Computed values

Crystal & Symmetry & measured & Method & Remark & Result \\
\hline
PbSnS2 & Pmc21, No. 26 & PbSnS2 (Pnma): optical gap 1.05 eV & QSGW & - & theoretical band gap 1.5 eV \\
Ba8Sr7RuO2(O2)15 (111) surface & P1, No. 1 & - & r2SCAN & may be polar & γ_surf 0.5 J m⁻² \\
PbCu3Ni4V16O48 & C2, No. 5 & - & r2SCAN & - & crystal density 3.84 g/cc; decomposition energy (negative if stable) 16 meV atom⁻¹; energy of cohesion 5.58 eV/atom \\
In2SnTe & P-4m2, No. 115 & - & r2SCAN & - & magnetization M 0.0 Bohr magnetons per atom \\